With HSE06+D3, we obtain for fluorine (F) (Cmce, #64) a longest distance from F to its first shell of neighbours of 1.389 Å.
Calculations on tetrafluoromethane (CF<sub>4</sub>) (C2/c, #15) (at 2 GPa) with r2SCAN+D3(BJ) yield a longest distance from F to its first shell of neighbours of 1.323 Å and a change in volume of -14.11 %.